r2SCAN with spin–orbit coupling gives monoclinic Sr(IO3)2·H2O (C2/c) a magnitude of the valence-band spin splitting of 0.00 meV, a linear-in-k valence-band spin-splitting parameter of 0.00 eV Å, a CB spin splitting of 0.00 meV and a conduction-band spin-splitting constant α of 0.00 eV Å. r2SCAN with spin–orbit coupling gives triclinic C21H25NO6 (P1) a magnitude of the valence-band spin splitting of 0.00 meV and a CB spin splitting of 0.00 meV. r2SCAN with spin–orbit coupling gives tetragonal zinc diarsenide (I4122) a magnitude of the valence-band spin splitting of 0.00 meV, a CB spin splitting of 0.00 meV and a conduction-band spin-splitting constant α of 0.10 eV Å. r2SCAN with spin–orbit coupling gives CsTlZn2Cl8 (R-3) a magnitude of the valence-band spin splitting of 0.00 meV, a linear-in-k valence-band spin-splitting parameter of 0.00 eV Å, a CB spin splitting of 0.00 meV and a conduction-band spin-splitting constant α of 0.00 eV Å. r2SCAN with spin–orbit coupling gives 3R-molybdenum sulfoselenide a magnitude of the valence-band spin splitting of 0.00 meV and a CB spin splitting of 32 meV. r2SCAN with spin–orbit coupling gives rhombohedral B6 Cd1 O18 Sr6 Zr1 (R-3) a magnitude of the valence-band spin splitting of 0.00 meV, a linear-in-k valence-band spin-splitting parameter of 0.00 eV Å, a CB spin splitting of 0.00 meV and a conduction-band spin-splitting constant α of 0.00 eV Å. r2SCAN with spin–orbit coupling predicts that monoclinic lanthanum monosilicate has a magnitude of the valence-band spin splitting of 0.00 meV, a linear-in-k valence-band spin-splitting parameter of 0.00 eV Å, a CB spin splitting of 0.00 meV and a conduction-band spin-splitting constant α of 0.00 eV Å. r2SCAN with spin–orbit coupling predicts that monoclinic niobium trisulphide (P21/c) has a magnitude of the valence-band spin splitting of 0.00 meV, a linear-in-k valence-band spin-splitting parameter of 0.00 eV Å, a CB spin splitting of 0.00 meV and a conduction-band spin-splitting constant α of 0.00 eV Å. r2SCAN with spin–orbit coupling gives tetragonal Ti2OsPtSb2 (titanium osmium platinum antimonide) (I-42d) a magnitude of the valence-band spin splitting of 0.00 meV and a CB spin splitting of 0.00 meV. r2SCAN with spin–orbit coupling gives monoclinic Ag2 Ge1 Hg1 S2 Te2 (C2) a magnitude of the valence-band spin splitting of 81 meV, a CB spin splitting of 33 meV and a conduction-band spin-splitting constant α of 1.2 eV Å. r2SCAN with spin–orbit coupling predicts that triclinic C19H14F3OP (P-1) has a magnitude of the valence-band spin splitting of 0.00 meV, a linear-in-k valence-band spin-splitting parameter of 0.00 eV Å, a CB spin splitting of 0.00 meV and a conduction-band spin-splitting constant α of 0.00 eV Å. r2SCAN with spin–orbit coupling predicts that triclinic C20H23N3O7 (P1) has a magnitude of the valence-band spin splitting of 0.00 meV and a CB spin splitting of 0.00 meV. r2SCAN with spin–orbit coupling predicts that triclinic C12H16Br2O2 (P-1) has a magnitude of the valence-band spin splitting of 0.00 meV, a linear-in-k valence-band spin-splitting parameter of 0.00 eV Å, a CB spin splitting of 0.00 meV and a conduction-band spin-splitting constant α of 0.00 eV Å. r2SCAN with spin–orbit coupling gives tetragonal Bi1 F1 S2 Sr1 (P4/nmm) a magnitude of the valence-band spin splitting of 0.00 meV, a linear-in-k valence-band spin-splitting parameter of 0.00 eV Å, a CB spin splitting of 0.00 meV and a conduction-band spin-splitting constant α of 0.00 eV Å. r2SCAN with spin–orbit coupling predicts that trigonal TlYCdCl6 (thallium yttrium cadmium chloride) (P-31c) has a magnitude of the valence-band spin splitting of 0.00 meV, a linear-in-k valence-band spin-splitting parameter of 0.00 eV Å, a CB spin splitting of 0.00 meV and a conduction-band spin-splitting constant α of 0.00 eV Å. r2SCAN with spin–orbit coupling predicts that monoclinic As1 Bi1 Na2 Te4 (P2/m) has a magnitude of the valence-band spin splitting of 0.00 meV, a linear-in-k valence-band spin-splitting parameter of 0.00 eV Å, a CB spin splitting of 0.00 meV and a conduction-band spin-splitting constant α of 0.00 eV Å. r2SCAN with spin–orbit coupling predicts that cubic K2PbUO6 (potassium lead uranium oxide) (Fm-3m) has a magnitude of the valence-band spin splitting of 0.00 meV, a linear-in-k valence-band spin-splitting parameter of 0.00 eV Å, a CB spin splitting of 0.00 meV and a conduction-band spin-splitting constant α of 0.00 eV Å. r2SCAN with spin–orbit coupling predicts that monoclinic Ba2YPaO6 (barium yttrium protactinium oxide) (C2/m) has a magnitude of the valence-band spin splitting of 0.00 meV, a linear-in-k valence-band spin-splitting parameter of 0.00 eV Å, a CB spin splitting of 0.00 meV and a conduction-band spin-splitting constant α of 0.00 eV Å. r2SCAN with spin–orbit coupling gives Ra3ThS7 (Imm2) a magnitude of the valence-band spin splitting of 1 meV and a CB spin splitting of 0.00 meV. r2SCAN with spin–orbit coupling predicts that trigonal BaZrV2O8 (barium zirconium vanadium oxide) (P-3m1) has a magnitude of the valence-band spin splitting of 0.00 meV, a linear-in-k valence-band spin-splitting parameter of 0.00 eV Å, a CB spin splitting of 0.00 meV and a conduction-band spin-splitting constant α of 0.00 eV Å. r2SCAN with spin–orbit coupling gives orthorhombic C6H5F3N2OS (Pnma) a magnitude of the valence-band spin splitting of 0.00 meV, a linear-in-k valence-band spin-splitting parameter of 0.00 eV Å, a CB spin splitting of 0.00 meV and a conduction-band spin-splitting constant α of 0.00 eV Å. r2SCAN with spin–orbit coupling predicts that triclinic SrHf15O31 (strontium hafnium oxide) (P1) has a magnitude of the valence-band spin splitting of 3 meV and a CB spin splitting of 0.00 meV. r2SCAN with spin–orbit coupling predicts that tetragonal Li2MgHfO4 (lithium magnesium hafnium oxide) (I-4m2) has a magnitude of the valence-band spin splitting of 1 meV and a CB spin splitting of 0.00 meV. r2SCAN with spin–orbit coupling predicts that double perovskite Ba2ScNbO6 (Fm-3m) has a magnitude of the valence-band spin splitting of 0.00 meV, a linear-in-k valence-band spin-splitting parameter of 0.00 eV Å, a conduction-band spin-orbit splitting ΔSO of 0.066 eV, a CB spin splitting of 0.00 meV and a conduction-band spin-splitting constant α of 0.00 eV Å. r2SCAN with spin–orbit coupling gives FrIn3Br8 (P-3m1) a magnitude of the valence-band spin splitting of 0.00 meV, a linear-in-k valence-band spin-splitting parameter of 0.00 eV Å, a CB spin splitting of 0.00 meV and a conduction-band spin-splitting constant α of 0.00 eV Å. r2SCAN with spin–orbit coupling gives CsHgAsS3 (P21/c) a magnitude of the valence-band spin splitting of 0.00 meV, a linear-in-k valence-band spin-splitting parameter of 0.00 eV Å, a CB spin splitting of 0.00 meV and a conduction-band spin-splitting constant α of 0.00 eV Å. r2SCAN with spin–orbit coupling predicts that monoclinic VC10O6N3H8 (C2) has a magnitude of the valence-band spin splitting of 0.00 meV and a CB spin splitting of 1 meV. r2SCAN with spin–orbit coupling gives triclinic C16H32O4 (P-1) a magnitude of the valence-band spin splitting of 0.00 meV, a linear-in-k valence-band spin-splitting parameter of 0.00 eV Å, a CB spin splitting of 0.00 meV and a conduction-band spin-splitting constant α of 0.00 eV Å. r2SCAN with spin–orbit coupling predicts that triclinic C7H14NNaO9P2 (P-1) has a magnitude of the valence-band spin splitting of 0.00 meV, a linear-in-k valence-band spin-splitting parameter of 0.00 eV Å, a CB spin splitting of 0.00 meV and a conduction-band spin-splitting constant α of 0.00 eV Å. r2SCAN with spin–orbit coupling predicts that triclinic C12H2AgBr2N4 (P-1) has a magnitude of the valence-band spin splitting of 0.00 meV, a linear-in-k valence-band spin-splitting parameter of 0.00 eV Å, a CB spin splitting of 0.00 meV and a conduction-band spin-splitting constant α of 0.00 eV Å. r2SCAN with spin–orbit coupling predicts that BaGa2As2 (P2/m) has a magnitude of the valence-band spin splitting of 0.00 meV, a linear-in-k valence-band spin-splitting parameter of 0.00 eV Å, a CB spin splitting of 0.00 meV and a conduction-band spin-splitting constant α of 0.00 eV Å. r2SCAN with spin–orbit coupling predicts that triclinic CsAuBr6 (cesium gold bromide) (P-1) has a magnitude of the valence-band spin splitting of 0.00 meV, a linear-in-k valence-band spin-splitting parameter of 0.00 eV Å, a CB spin splitting of 0.00 meV and a conduction-band spin-splitting constant α of 0.00 eV Å.